Calculated properties

compound  system  functional  remark  shortest distance reached between the projectile and any molybdenum atom [Å]  shortest distance reached between the projectile and any sulfur atom [Å]  largest kinetic energy acquired by a recoiling S atom of the target [eV]  largest kinetic energy acquired by a recoiling Mo atom of the target [eV]
single layer of MoS2  one impact of a neutral 5 eV H atom, incident along the normal, on a line that passes 1.44 Å from S at the top and 1.89 Å from S at the top, slab at 0 K  r²SCAN molecular dynamics  one trajectory, not a mean  1.53  1.38  0.03  0.02